First-principles data

solid Ga2(NHtBu)2Cl4, molecular solid, P21/c, 2 f.u. per primitive cell by rev-vdW-DF2 (remark: this method missed its lab check on differences between like compounds; melting and decomposition are ignored; this method overstates metal-organics' vapor pressures, on average over tenfold; a very soft mode may overstate the entropy and pressure; this functional's sublimation energies depend on the pseudopotentials) → log10 vapour pressure (Pa) at 100 °C 0.1
OH-terminated α-cristobalite SiO₂(101) with 4.9 single Si-OH groups per nm², gain peak (mostly the O-H stretch of weakly hydrogen-bonded OH bonded to Si) in the infrared difference spectrum (after less before, reacting groups only, field normal to the surface, 20 cm-1 line width) of the step O-Mo(NMe2)3* → O-MoH(NMe2)2* + MeN=CH2 (earlier: Mo(NMe2)4 binds at O-H and loses NMe2 as HNMe2), slab model with a cell area of 1.6 nm² by r²SCAN+rVV10 (remark: not checked against measurements; the product may have lower forms) → ΔI_IR gained per cell (equal-height single line) 170 km/mol
bare AlN(10-10), ordered monolayer of the phosphonic acid C6H2F5O3P (R-PO(OH)2 → RPO3H* + H*, R = pentafluorophenyl, H* on a surface anion), 4.32 molecules per nm², 2 per cell by optB88-vdW on rev-vdW-DF2 geometries (remark: this kind of calculation missed its lab check; such changes were mostly too negative; protons moved, so the layer isn't quite the equation's product; the molecules pull a cation off the surface, and may etch it) → Φ_coated − Φ_uncoated (step in E_vac at zero band bending) 0.84 eV
bare GaN(10-10), ordered monolayer of the thiol C6H5F9S (R-SH → RS* + H*, R = 1H,1H,2H,2H-perfluorohexyl, H* on a surface anion), 3.04 molecules per nm², 1 per cell by BEEF-vdW on rev-vdW-DF2 geometries (remark: this kind of calculation missed its lab check; such changes were mostly too negative) → Φ_coated − Φ_uncoated (step in E_vac at zero band bending) 0.99 eV